First-principles data

| Compound | Symmetry | Functional | Highest polar longitudinal frequency [cm-1] | experiment |
|---|---|---|---|---|
| trigonal LaCrTeO6 | P-31c | r2SCAN+U and HSE06 | 736 | - |
| rhombohedral MnSnF6 | R-3 | r2SCAN+U and HSE06 | 634 | - |
| monoclinic Sr2MnHfO6 | C2/m | r2SCAN+U and HSE06 | 774 | - |
| rhombohedral NaLaSe2 | R-3m | r2SCAN and r2SCAN+rVV10 | 218 | - |
| laffittite (AgHgAsS3) | - | DFT (r2SCAN) | 372 | - |
| trigonal W3Se2S4 | P3m1 | r2SCAN and r2SCAN+rVV10 | 435 | - |
| orthorhombic Mn2GeS4 | Pnma | r2SCAN and HSE06 | 438 | - |
| vacancy-ordered double perovskite Rb2TeCl6 | Fm-3m | r2SCAN and r2SCAN+rVV10 | 302 | - |
| CuPt-ordered InGaP2 | R3m | DFT (r2SCAN) | 380 | Ga0.5In0.5P (R3m): zone-centre LO phonon = 360 cm⁻¹ (film, InP-like LO mode, spontaneously ordered alloy, approximate, Raman scattering) |
| Au3AsS3 | R3c | DFT (r2SCAN) | 371 | - |
| orthorhombic CsCdAuS2 | Cmme | r2SCAN and r2SCAN+rVV10 | 342 | - |
| orthorhombic Cu2MgSiSe4 | Pmn2_1 | DFT (r2SCAN) | 433 | - |
| antifluorite Li2Se | Fm-3m | DFT (r2SCAN) | 389 | - |
| trigonal SrMg2F6 | P-31m | DFT (r2SCAN) | 579 | - |
| Sr2ZnUO6 | P21/c | DFT (r2SCAN) | 674 | - |
| triclinic FeTi3Sn2(PO4)6 | P1 | r2SCAN+U and HSE06 | 1258 | - |